{"formula": "PdCs₂Se₂", "sg": "Immm", "case": "in the unit cell of Cs₂PdS₂", "xc": "DD-r2SCANH", "theoretical smallest direct gap [eV]": 2.693}
{"formula": "ordered AgIn₀.₅Ga₀.₅Se₀.₅Te₁.₅", "sg": "P1", "case": "at 6 GPa", "xc": "r2SCAN meta-GGA", "remark": "doubtful: this method may have relaxed the cell to another structure than the given one", "theoretical smallest direct gap [eV]": 1.139}